Calculated properties

According to r2SCAN, Cr$_2$TiGe$_6$ in C222, orthorhombic (biaxially strained by -4.5% in the (001) plane) has a largest single-site spin moment (m$_{max}$) of 2.099 μ_B.
According to TPSS, ordered Ga$_{0.5}$Al$_{0.5}$As in Cm, monoclinic (uniaxial strain ε = +1.6% along [100]) has a direction-averaged hole mass m$_h$ (harmonic mean) of 0.172 mₑ.
According to r2SCAN, InCuNi$_2$ in F-43m, cubic has an average volume per atom of 13.0 Å³ per atom.
At the PBE level, Ge$_5$CSi$_{10}$ in P1, triclinic (remark: doubtful: it includes the strain energy of another functional's geometry) shows a formation enthalpy of 0.13 eV per atom.
At the PBE level, ordered MgTe$_{0.5}$Se$_{0.5}$ in P-6m2, hexagonal shows a Hill-averaged shear modulus G$_H$ of 23.44 GPa, a modulus of elasticity (Hill average) of 61.18 GPa, an elastic stiffness constant C$_{11}$ of 87.12 GPa, an elastic stiffness constant C$_{12}$ of 39.84 GPa and an elastic stiffness constant C$_{13}$ of 26.81 GPa.
At the PBEsol level, KH$_2$PO$_3$Te in Cm, monoclinic ([010] axis strained by +2.4%, remaining dimensions unchanged) (remark: doubtful) shows a direction-averaged hole mass m$_h$ (harmonic mean) of 1.712 mₑ.
According to r2SCAN, Re$_2$Hf in P6$_3$/mmc, hexagonal (biaxially strained by -0.75% in the (0001) plane) has an average volume per atom of 17.0 Å³ per atom.
According to PBEsol, ordered Al$_{0.75}$Ga$_{0.25}$P in Cm, monoclinic (uniaxial strain ε = +3.6% along [010]) has a softest optical mode frequency at q = 0 (negative if unstable) of 89.07 1/cm, a ⟨ε$_∞$⟩ of 9.044 and a static refractive index n(0) averaged over directions of 3.007.